Within RPBE//rev-vdW-DF2, the reaction Mo((CH3)3CN)* → Mo(CH3C(CH2)(CH3)N)* + H* on Mo/N-terminated β-Mo2N(001) (remark: this method puts whole depositions too far uphill; the program warned about an electronic state) is found to have an energy of reaction with all species adsorbed separately of 0.31 eV.
a single gas-phase pair of neutral Li and Sr atoms (most stable electronic state found, E = 0 for the dissociated atoms) was studied in scalar-relativistic PBE0 (remark: not checked against measurements), where its interaction energy at a separation of 1.4 Å equals 9.312 eV, its interaction energy at a separation of 1.5 Å equals 6.963 eV, its interaction energy at a separation of 1.6 Å equals 5.350 eV, its interaction energy at a separation of 1.8 Å equals 3.383 eV, its interaction energy at a separation of 2 Å equals 2.235 eV and its interaction energy at a separation of 2.2 Å equals 1.462 eV.
The reaction O-GaMe2* + H2O → O-GaMe(OH)* + CH4 (co-reactant's ligand exchange; following O-H* + GaMe3 → O-GaMe2* + CH4; the grafted Ga is bonded to one O and one OH of the surface) on wurtzite-phase ZnO(0001) ALD starting surface with 5.6 bridging hydroxyls (OH) per nm² (1.08 nm² supercell) was studied in transition-state theory on rev-vdW-DF2//r²SCAN+rVV10 (remark: r2SCAN+rVV10 missed its lab check on barriers; the barrier may be largely the molecule's release from another site; the polar slab has an unscreened field), where its common logarithm of the rate constant in s⁻¹ for the adsorbed reactant to cross the barrier at 400 °C equals 4.6.
The point defect N_i in m-HfO2 (lowest-energy configuration for each charge state) was studied in DD-r²SCAN (remark: the supercell may bias an open shell's anisotropy; not checked against measurements), where its gradient of formation energy against tensile biaxial strain, (001) plane, charge +2, p-type limit (EF at VBM) equals -109 meV/% and its dE_f/dε (uniaxial stress ∥ [100], tensile ε > 0, q = +2, EF = E_VBM) equals 14 meV/%.
Within transition-state theory on ωB97M-V//r²SCAN+rVV10, methoxo(methyl)bis(methylcyclopentadienyl)hafnium adsorbed on hydroxylated m-ZrO2(-111) with 4.5 bridging OH/nm² (1.33 nm² slab cell, gas phase at 10 Pa) (remark: not checked against measurements; includes a rearrangement of the surface) is found to have a log10 θeq of the intact molecule at 250 °C, neglecting reactions of -1.0.
Within RPBE//rev-vdW-DF2, HCOOH adsorbed on the Ru(0001) surface (remark: the same calculation in rev-vdW-DF2 missed its lab check) is found to have an adsorption energy (negative values indicate binding) of -0.19 eV and a formation energy E_f with respect to gaseous H2O, CH4 and H2 of 1.95 eV.
Within r²SCAN+rVV10, one Xe atom in Si40O40N18C10H14 model of amorphous SiOCN with 11 at.% hydrogen (most favorable site in one cell, center to nearest glass atom 2.84 Å before insertion, shortest contact after insertion 2.87 Å for Xe–H, no thermal motion) (remark: the glass is a bond-switching model) is found to have a highest harmonic eigenfrequency of the guest with the glass immobilised of 60 cm-1, a 2nd highest harmonic frequency of the guest (host atoms fixed) of 40 cm-1 and a guest harm. vib. freq. (3rd highest, glass fixed) of 20 cm-1.
Within HSE06, LaIrSi [P2_13] (r2SCAN-relaxed structure) is found to have a vF (Fermi-surface average) of 5.42 ×10⁵ m/s.
Within ωB97M-V//PBE0-D3(BJ), the gas-phase reaction As(NMe2) → As + NMe2 (remark: not checked against measurements; spin-contaminated; a ground state's spin is unsure) is found to have a bond-breaking enthalpy at 298 K of 214.1 kJ mol⁻¹, a reaction free energy at 298 K and 1 bar of 172 kJ mol⁻¹, a reaction free energy at 500 K and 1 bar of 144 kJ mol⁻¹ and a reaction free energy at 700 K and 1 bar of 116 kJ mol⁻¹.
Within HSE06 on r²SCAN geometries, a Zn atom (bonded to 5 O at 2.04 to 2.46 Å) in amorphous In-Zn mixed oxide with a molar In-to-Zn ratio of 5:1 (defect-free quenched configuration #2) (remark: such values missed their lab check; a learned potential made the glass) is found to have a ⁶⁷Zn quadrupole coupling constant (C_Q) of 19.6 MHz.
Within HSE06 on r²SCAN+rVV10 geometries, a substrate-free Hf0.5Zr0.5O2 film with a thickness of 8 cation layers, cut parallel to the (010) plane of the polar Pca21 crystal (clean slab, c as the polar axis, Hf layers alternating with Zr layers) (remark: not checked against measurements; the k-mesh can miss a band edge) is found to have an ionization energy averaged over both surfaces of 8.11 eV, an electron affinity averaged over both surfaces of 2.86 eV and a calculated band gap Eg (counting any surface states) of 5.25 eV.
an N dangling bond (back-bonded to two Si) near the SiO2/Si3N4 interface (distance from interface 1 into the amorphous Si3N4: 5.1 Å) was studied in TASK (remark: one site in one model; shallow levels aren't counted), where its stable charge state q at EF = EV (amorphous Si3N4) equals 0.00 e and its defect charge state with the Fermi level at the conduction band edge of amorphous Si3N4 equals -3 e.